## amorphous ternary oxide containing indium and zinc in a mole ratio of 1 to 2, H atom (neighbours Zn at 1.79 Å (which has 4 O), Zn at 1.97 Å (4 O), In at 2.18 Å (5 O); nearest O at 2.37 and 2.52 Å) at interstitial H (charge 0; as H on metal; nearest metals Zn at 1.8 Å, Zn at 2.0 Å, In at 2.2 Å, Zn at 3.1 Å and Zn at 3.1 Å)
r2SCAN results
remark: a learned potential made the glass; the structure isn't a minimum in HSE06; this form is never the stable one in HSE06
s-orbital spin population in the atom's PAW sphere: 0.156 electrons

## F adsorbed on clean Ge(100)-p(2×2) with tilted dimers, 12.5 atoms/nm², removal of one surface atom as GeF(g), 1.28 nm² slab cell
RPBE//r2SCAN+rVV10 results
remark: not checked against measurements; a rebuilt layer, which a real surface needn't reach; an upper bound
removal energy at the easiest site found, with any ligands taken from the surface: 2.43 eV

## InGaZnO4 in a low-density amorphous state at 5.53 g/cm³, O atom (bonded to 1 Ga and 2 Zn at 1.82 to 1.98 Å), defect-free, melt-quenched sample 7
LAK on r2SCAN geometries results
remark: such values missed their lab check; a learned potential made the glass
electric quadrupole coupling constant C_Q of the O-17 nucleus: 5.21 MHz

## elementary step SiClF2* → SiF2* + Cl* at the Ni/Si-terminated (111) surface of NiSi
rev-vdW-DF2 results
Si-Cl separation at the saddle point for the dissociating bond: 3.13 Å
imaginary frequency of the transition state (magnitude, rigid slab): 54 cm⁻¹
net Bader charge of the adsorbate at the transition state: -0.48 e
zero-point vibrational energy correction to the forward reaction barrier: -0.03 eV

## amorphous mixed oxide of indium, gallium and zinc in the atomic proportions 4:2:3, O atom (bonded to 2 In and 2 Zn; 3.78 Å from the defect) at interstitial H (charge -1; as a hydroxyl; nearest metals Zn at 2.3 Å, Ga at 2.3 Å, Zn at 2.6 Å, Zn at 2.7 Å and In at 2.7 Å)
HSE06 on r2SCAN geometries results
remark: such values missed their lab check; a learned potential made the glass; metals trap two of the electrons, and in HSE06 such forms are almost never as stable as charge +1
electric quadrupole coupling constant C_Q of the O-17 nucleus: 1.50 MHz

## GaAs (F-43m) with Te on 3.7% of the As sites (8.1×10²⁰ cm⁻³), periodic array of neutral dopants, at the undoped r2SCAN lattice, no spin-orbit coupling
r2SCAN results
remark: not checked against measurements
penetration of the Fermi level into the rigid conduction band of the undoped host filled with as many electrons: 0.783 eV
DOS at the Fermi level in the rigid-band approximation (undoped host, same electron density): 3.8e+21 per eV per cm³

## amorphous HfO2 film surface with an areal OH density of 6.7/nm², reaction O-H* + HfCp2Me2 → O-Hf(C5H5)Me2* + CpH (HfCp2Me2 = bis(cyclopentadienyl)dimethylhafnium) at a full inhibitor layer of trimethoxy(propyl)silane (bound by Si(nPr)(OMe)3 + H* → SiC5H13O2* + CH4O; 2.5 per nm²), in-plane cell area 1.19 nm²
ωB97M-V//r2SCAN+rVV10 results
remark: not checked against measurements; from a constrained structure, not a true saddle; one patch of a glass that a learned potential made; other bonds change too
ΔE‡ relative to the separated reactants: 3.22 eV
reaction barrier from the adsorbed state: 4.01 eV
inhibitor-induced shift in transition-state energy (inhibited minus uninhibited surface, each at its best site): 3.17 eV

## Cl-covered GaAs(110) at a coverage of 8.9 Cl atoms/nm², starting from the clean surface, 1.35 nm² slab cell
HSE06//r2SCAN+rVV10 results
remark: a rebuilt layer, which a real surface needn't reach; r2SCAN+rVV10 missed its lab check on level shifts
shift of the vacuum level from the unmodified surface, relative to the potential deep in the slab: 1.00 eV